Q: What does HSE06 + transition-state theory with r2SCAN prefactors give for H_i in a-In-Ga-Zn-O (In:Ga:Zn = 1:4:1) (remark: a learned potential made the glass; the activation energy is too high, to judge by measurements)?
A: The sample-to-sample spread (σ) of the diffusion activation energy E_a, q = +1, over 100–400 °C is 0.13 eV.